Within HSE06@PBE, In$_5$Ga$_3$Se$_8$ [No. 156] is found to have a calculated energy gap of 1.02 eV.